Simulation summary

amorphous InGaZnO4 of low density (4.75 g/cm³), O atom (bonded to 1 In and 2 Ga; 2.92 Å from the defect) at interstitial H (charge -1; as H on metal; nearest metals Zn at 1.7 Å, In at 2.1 Å, Zn at 2.9 Å, In at 2.9 Å and Ga at 3.3 Å)
functional: DFT (r2SCAN)
remark: such values missed their lab check; a learned potential made the glass; usually not the lowest form at this charge
¹⁷O quadrupolar coupling constant C_Q: 5.24 MHz
quadrupole asymmetry parameter η: 0.45